{"formula": "Cd4Zn3Te7", "sg": "Imm2", "xc": "HSE06 hybrid DFT", "calculated maximum gap around the Fermi energy [eV]": 1.713, "calculated gap between the highest occupied and lowest unoccupied levels [eV]": 1.713}
{"formula": "TaS2H", "sg": "R3m, no. 160", "xc": "DD-RSH-CAM", "calculated maximum gap around the Fermi energy [eV]": 2.727, "calculated gap between the highest occupied and lowest unoccupied levels [eV]": 2.727}